DFT results

Within PET-OMAD-S (machine-learned potential), ordered Sc0.2In0.8N (space group No. 8) is found to have an enthalpy of formation of -0.35 eV atom⁻¹.